DFT results

[RPBE ΔSCF on r²SCAN+rVV10 geometries] Ru(0001), with a full layer of H in fcc hollows, surface Ru atom (bonded to H and 9 Ru, and to C of the adsorbate; level with the adsorbate-free surface's top heavy atom) beside reacted 3-hexyne (turned into C6H11 (with H from the slab, on H and Ru)), coverage 0.99 per nm² (remark: its lab check passed, but had no case like this; other products may be lower): Ru 3d5/2 XPS peak position on a Fermi-referenced binding-energy scale calibrated with one measured line = 279.80 eV, Ru 3d5/2 core-level shift with respect to the substrate line = -0.20 eV